Simulation summary

formula; symmetry; functional; result
BeGeAs₂; Pca2₁; G0W0 from r2SCAN (with r2SCAN's spin-orbit coupling added); "calculated direct bandgap Eg,dir (G0W0 with SOC) 1.39 eV; calculated ΔEg (direct minus fundamental, SOC-corrected G0W0) 0.02 eV"
rubidium magnesium cadmium fluoride Rb₂MgCdF₆; P4/mmm; r2SCAN; volume per atom 15.2 Å3/atom